Simulation summary

According to r²SCAN+rVV10, a Wulff-shaped particle of tetragonal (P42/nmc) HfO2 (bare, from bulk and surface energies alone) (remark: this method missed its lab check; rough under about 2 nm) has an equivalent sphere diameter below which it is more stable than the monoclinic (P21/c) phase (at that phase's density) of 1.0 nm.